At the GGA-PBEsol level, a (10$\bar{1}$0)-oriented film of La$_{3}$Pd$_{6}$Zn$_{2}$Al (approximately 10 Å thick, indexed in the ordered unit cell, with Ce on the outermost La sites) shows a spin polarisation near the Fermi level of 52.49 % and a largest spin moment on one atom of 0.773 μB. According to MACE-MPA-0 (machine-learned potential), triclinic Ta$_{8}$Nb$_{5}$ [P$\bar{1}$] has a bulk modulus of 183 GPa. At the r2SCAN+SOC level, the (10$\bar{1}$0) facet of hexagonal Sc$_{2}$HfZn$_{6}$ [P6/mmm] (19.3 Å thin film) shows a work function of 4.21 eV. At the GGA-PBEsol level, monoclinic Li$_{3}$Cu$_{2}$O$_{4}$ [C2/m] shows a mean distance from Cu to its 4 nearest neighbours of 1.883 Å.